DFT results

[r2SCAN+rVV10] layered hexagonal GaN co-doped with 8.33 cat% Ca and 8.33 cat% Si, held flat, epitaxially strained to the (0001) plane of the wurtzite phase at -2% biaxial strain, single Ga₄₀Ca₄Si₄N₄₈ SQS: mean Bader charge of Ga = 1.64 e, mean Bader charge of Ca = 1.43 e, mean Bader charge of Si = 3.13 e, mean Bader charge of N = -1.75 e
[r2SCAN+rVV10] layered hexagonal GaN co-doped with 12.5 cat% Zn and 4.17 cat% W, held flat, σ = 0, single SQS configuration, Ga₄₀Zn₆W₂N₄₈: mean Bader charge of Ga = 1.70 e, mean Bader charge of Zn = 1.14 e, mean Bader charge of W = 2.51 e, mean Bader charge of N = -1.66 e
[r2SCAN+rVV10] Zn/Ge co-doped rocksalt GaN with 25% Zn and 25% Ge on the cation sites, σ = 0, single SQS configuration, Ga₂₄Zn₁₂Ge₁₂N₄₈: mean Bader charge of Ga = 1.75 e, mean Bader charge of Ge = 2.11 e, mean Bader charge of Zn = 1.22 e, mean Bader charge of N = -1.71 e